inverse spinel MgIn2S4 [Imma] by DFT (PBE) => G_iso 25.9 GPa, polycrystalline Young's modulus E 68.7 GPa, isotropic Poisson ratio ν 0.325
NaMnF3 [Pnma] by revPBE+D3 => G_iso 25.4 GPa, polycrystalline Young's modulus E 66.5 GPa, isotropic Poisson ratio ν 0.308, elastic constant C11 106 GPa, elastic constant C12 39.0 GPa, elastic constant C13 46.3 GPa
rocksalt AgBr by HSE06+D3 => G_iso 11.5 GPa, polycrystalline Young's modulus E 32.0 GPa, isotropic Poisson ratio ν 0.389, elastic constant C11 76.7 GPa, elastic constant C12 33.9 GPa, elastic constant C13 33.9 GPa [lab value: shear modulus = 9 GPa (rocksalt), Young's modulus = 25.3 GPa, Poisson's ratio = 0.398 (rock salt, 298 K, Hill average of single-crystal constants, ultrasonic pulse), C11 = 56.3 GPa (rock-salt, single crystal, 300 K), C12 = 33 GPa (rock-salt, single crystal, 300 K)]
h-HoMnO3 by r2SCANh => G_iso 82.4 GPa, polycrystalline Young's modulus E 214 GPa, isotropic Poisson ratio ν 0.300, elastic constant C11 245 GPa, elastic constant C12 122 GPa, elastic constant C13 138 GPa